crystal  space group  system  functional  remark  result
Zn,O-codoped wurtzite Al0.67Sc0.33N with 8.33% of the cation sites occupied by Zn and 8.33% of the anion sites by O  -  zero pressure, one Al28Sc16Zn4N44O4 SQS  r2SCAN+rVV10  -  static permittivity perpendicular to c (at fixed strain) 9.45; static permittivity along c (at fixed strain) 16.09
wurtzite AlN  P63mc  As on Al's site  r2SCAN with HSE06 band edges  the host's gap may be too narrow  transition level above valence band (+2/0) 3.27 eV; transition level below conduction band (+2/0) 2.33 eV
amorphous SiCN:H with a hydrogen content of 39 at.% (simulation cell Si36N22C28H54)  -  reaction Si-N + H2 → Si-H + H-N of one molecule with one Si-N bond, local environment of one bond chosen for a low-lying saddle point: length 1.75 Å, target Si attached to 2 N and 2 C, departing N attached to 1 H and 2 Si at 108° and 115° relative to the bond  r2SCAN+rVV10  the glass is a bond-switching model; the highest of 2 saddles; the attacked bond doesn't fully break  zero-point correction to the transition-state energy (relative to the free gas and the empty glass) 0.12 eV
gas-phase reaction Ru(PhEt)(dmbd) → Ru(dmbd) + PhEt  -  PhEt: ethylbenzene, dmbd: 2,3-dimethylbutadiene  CCSD(T)//PBE0-D3(BJ)  not checked against measurements  bond dissociation enthalpy at 298 K 339.3 kJ/mol